Calculated properties

* pristine W(110), full inhibitor layer of trimethoxy(propyl)silane (bound by Si(nPr)(OMe)3 → SiC5H13O2* + CH2O* + ½ H2), 1.48 nm² cell, 2.0 molecules per nm²: r2SCAN+rVV10 average Si-W bond length to the surface 2.51 Å, average O-W bond length to the surface 2.21 Å, mean Q<sub>Bader</sub> of a molecule's largest adsorbed fragment -0.49 e, supercell dipole moment change from the uninhibited surface, positive when the positive end points to the vacuum 1.70 e Å